Simulation summary

formula & space group & functional & remark & energy of formation [eV per atom] \\
\hline
HgZn$_{2}$SeTe$_{2}$ & Imm2, orthorhombic & DFT (PBEsol) & - & -0.4 \\
TiRhAg & C2/c, monoclinic & vdW-DF-C09 & doubtful: it includes the strain energy of another functional's geometry & -0.4 \\